Calculated properties

| Compound | Symmetry | Case | Functional | Remark | Defect formation energy [eV] |
|---|---|---|---|---|---|
| In2SbBi | P4mm, no. 99 | In_{Sb}× defect, relative to the pure elements, supercell of 32 atoms | PET-MAD-S 1.6 (machine-learned potential) | doubtful: it includes the strain energy of another functional's geometry | 0.4 |
| Y3C2I | P-3m1, no. 164 | Va_{I}× defect, relative to the pure elements, supercell of 24 atoms | LAK | doubtful: it includes the strain energy of another functional's geometry | 3.0 |
| scandium aluminate (ScAlO3) | R3c, no. 161 | Va_{Sc}× defect, relative to the pure elements, supercell of 40 atoms | MACE-MPA-0 (machine-learned potential) | - | 12.4 |
| Al2Ga2As3Sb | R3m, no. 160 | Va_{As}× defect (site 3 of 3), relative to the pure elements, supercell of 32 atoms | PET-OMat-S (machine-learned potential) | - | 2.9 |
| NbTaTiC3 | Cm, no. 8 | Ta_{Ti}× defect, in-plane strain: +0.75% biaxial, plane: (10-10), cell size: 24 atoms, μi = μi(pure element) | r²SCAN | - | 0.6 |
| MoW3Se8 | P-6m2, no. 187 | Mo_{Se}× defect (site 2 of 4), relative to the pure elements, supercell of 36 atoms | rev-vdW-DF2 | - | 4.9 |
| InGaCu2O4 | P-3m1, no. 164 | Va_{In}× defect, relative to the pure elements, supercell of 32 atoms | PBEsol | - | 5.6 |
| PtRuNb2 | P4/mmm, no. 123 | Ru_{Nb}× defect, relative to the pure elements, supercell of 32 atoms | r²SCAN | - | -0.1 |
| Ga4B2P5Sb | P3m1, no. 156 | Va_{Ga}× defect (site 1 of 4), relative to the pure elements, supercell of 36 atoms | r²SCAN+D3(BJ)-ATM | - | 2.6 |
| SiGe | P1 | neutral Ge vacancy (site 2 of 5), 30-atom cell, Ge-rich | PET-OMat-S (machine-learned potential) | doubtful: a label or description may not fit the structure that was computed | 2.8 |
| Ge2Si3 | R-3m, no. 166 | H_{i}× defect, 30-site supercell, μ_Si at the Si-rich limit | rSCAN | doubtful: it includes the strain energy of another functional's geometry | 1.6 |
| AlGa2As3 | Cm, no. 8 | O_{i}× defect, relative to the pure elements, supercell of 30 atoms | PBEsol | - | -1.7 |
| SnSi3 | R-3m, no. 166 | Va_{Si}× defect (next to 1 Si and 3 Sn), 32-site supercell, μ_Sn at the Sn-rich limit | r²SCAN | - | 1.7 |
| anhydrite (calcium sulphate) | - | Va_{O}× defect (site 2 of 2), relative to the pure elements, supercell of 36 atoms | r²SCAN | doubtful: it includes the strain energy of another functional's geometry | 3.3 |
| Bi3SbSe3Te3 | - | neutral Te vacancy (next to 5 Bi and 1 Sb) in a sheet, 20-atom cell, from the pure elements | PET-OMat-S (machine-learned potential) | - | 1.7 |
| Janus PtSSe | - | S_{Se}× defect, relative to the pure elements, supercell of 27 atoms | PBE+D3(BJ) | - | -0.1 |
| LaAsTe | Pnma | neutral As-on-Te antisite, 24-atom cell, from the pure elements | r²SCAN | doubtful: it includes the strain energy of another functional's geometry | 1.3 |
| WTiBSe | P-6m2, no. 187 | Va_{W}× defect, relative to the pure elements, supercell of 32 atoms | PET-OMAD-S (machine-learned potential) | - | 1.4 |
| AlIn5As6 | P3m1, no. 156 | Va_{In}× defect (site 5 of 5), relative to the pure elements, supercell of 36 atoms | LDA | doubtful | 3.1 |
| In4Se3S | P3m1, no. 156 | Va_{Se}× defect (site 2 of 3), relative to the pure elements, supercell of 32 atoms | vdW-DF-cx | doubtful: it includes the strain energy of another functional's geometry | 2.2 |
| Al2GaInP4 | P3m1, no. 156 | P_{In}× defect, relative to the pure elements, supercell of 32 atoms | PET-OMat-S (machine-learned potential) | - | 1.6 |
| 2H-molybdenum disulphide | - | Li_{i}× defect, 24-site supercell, μ_S at the S-rich limit | rev-vdW-DF2 | - | -0.7 |
| hafnium mononitride (HfN) | P63/mmc, no. 194 | O_{i}× defect, 36-site supercell, μ_Hf at the Hf-rich limit | PBEsol | - | -0.6 |
| Ga3InSe2S2 | P3m1, no. 156 | Se_{S}× defect (next to 3 In), relative to the pure elements, supercell of 32 atoms | PBE+D3 | doubtful: it includes the strain energy of another functional's geometry | 0.4 |